{"compound": "Fe2IrZn", "space_group": "P4/mmm", "method": "r2SCAN", "formation energy [eV/atom]": -0.14}
{"compound": "Ba₃CeS₇", "space_group": "Imm2", "method": "r2SCAN+rVV10", "formation energy [eV/atom]": -1.97}
{"compound": "SrTmCuSe3", "space_group": "Cmcm", "method": "r2SCAN", "formation energy [eV/atom]": -1.79}
{"compound": "Rb2ZrBr2Cl4", "space_group": "I4/mmm", "method": "r2SCAN+rVV10", "formation energy [eV/atom]": -2.18}
{"compound": "LaRhTe", "space_group": "P6₃/mmc", "method": "r2SCAN", "formation energy [eV/atom]": -1.27}
{"compound": "AcMnO2S", "space_group": "Cmcm", "method": "r2SCAN", "formation energy [eV/atom]": -2.59}
{"compound": "CrRhAs2", "space_group": "Pmn21", "method": "r2SCAN", "formation energy [eV/atom]": -0.45}
{"compound": "Cs₂HfBi₂", "space_group": "Ibam", "method": "r2SCAN+rVV10", "formation energy [eV/atom]": -0.46}
{"compound": "C₃H₁₆F₇N", "space_group": "P6₃", "method": "r2SCAN+rVV10", "formation energy [eV/atom]": -1.00}
{"compound": "CaPdSi₂", "space_group": "Cmcm", "method": "r2SCAN", "formation energy [eV/atom]": -0.66}
{"compound": "C₁₈H₁₅ClN₂O₂S", "space_group": "P1̄", "method": "r2SCAN+rVV10", "formation energy [eV/atom]": -0.09}
{"compound": "Pu₂PoO₆", "space_group": "P3̄m1", "method": "r2SCAN", "formation energy [eV/atom]": -2.73}
{"compound": "MgCdCl₄", "space_group": "C2/m", "method": "r2SCAN+rVV10", "formation energy [eV/atom]": -1.82}
{"compound": "TaCrZn", "space_group": "R3̄m", "method": "r2SCAN", "formation energy [eV/atom]": 0.00}
{"compound": "TlRuH2Cl8", "space_group": "P-1", "method": "r2SCAN+rVV10", "formation energy [eV/atom]": -0.80}
{"compound": "Ti₂AuIn", "space_group": "P4/mmm", "method": "r2SCAN", "formation energy [eV/atom]": -0.36}